First-principles data

We ran PET-MAD-S 1.6 (machine-learned potential) on F1 H2 In1 [P4/mmm] and found that its elastic constant C44 is 9.43 GPa, its Poisson's ratio (Hill average) is 0.314, its longitudinal speed of sound in a polycrystal is 5.178 km/s, its transverse speed of sound in a polycrystal is 2.694 km/s and its elastic Debye temperature is 363.8 K.